{"compound": "adsorbed layer of C2H5 on Al-terminated NiAl(100)", "system": "1.0 nm² cell", "method": "r2SCAN+rVV10//rev-vdW-DF2", "remark": "not checked against measurements", "E_f per adsorbate at 1.0 nm⁻² (average, referenced to CH4(g) and H2(g)) [eV]": 0.50, "E_f per adsorbate at 3.0 nm⁻² (average, referenced to CH4(g) and H2(g)) [eV]": 0.52, "E_f per adsorbate at 4.0 nm⁻² (average, referenced to CH4(g) and H2(g)) [eV]": 0.53, "E_f per adsorbate at 5.0 nm⁻² (average, referenced to CH4(g) and H2(g)) [eV]": 0.58, "E_f per adsorbate at 6.0 nm⁻² (average, referenced to CH4(g) and H2(g)) [eV]": 0.68, "E_f per adsorbate at 7.0 nm⁻² (average, referenced to CH4(g) and H2(g)) [eV]": 0.81}
{"compound": "an adlayer of CuCp on Al/Cu-terminated η2-CuAl(001) (axes b < c < a)", "system": "1.48 nm² cell", "method": "rev-vdW-DF2", "remark": "not checked against measurements", "mean formation energy per adsorbate at 4.7 per nm², against Cu(s), CH4(g) and H2(g) [eV]": 5.79}
{"compound": "adsorbed layer of NH on Al-terminated Ni2Al3(10-11)", "system": "1.21 nm² cell", "method": "RPBE//rev-vdW-DF2", "remark": "not checked against measurements; the surface itself rearranges; lies above a mixture of thinner and denser layers in rev-vdW-DF2", "E_f per adsorbate at 11.6 nm⁻² (average, referenced to NH3(g) and H2(g)) [eV]": -0.39}